Calculated properties

| formula | system | theory | remark | ΔZPE‡ relative to the adsorbed pre-reaction complex [eV] | ZPE correction to the TS energy (relative to separated reactants) [eV] | ΔZPE_ads (pre-reaction state) [eV] | zero-point contribution to the reaction energy, with reactants and products each at infinite separation [eV] |
|---|---|---|---|---|---|---|---|
| a-SiO2 slab with a surface OH concentration of 4.1 per nm² | reaction (O)2Si(SiCl3)Cl* + H2O → (O)2Si(SiCl3)(OH)* + HCl (co-reactant's ligand exchange; following O-H* + Si2Cl6 → O-Si(SiCl3)Cl2* + HCl and then O-H* + O-Si(SiCl3)Cl2* → (O)2Si(SiCl3)Cl* + HCl; the grafted Si is bonded to two O of the surface; SiCl3 = trichlorosilyl), 1.45 nm² cell | r²SCAN+rVV10 | one patch of a glass that a learned potential made | -0.03 | 0.07 | 0.09 | -0.04 |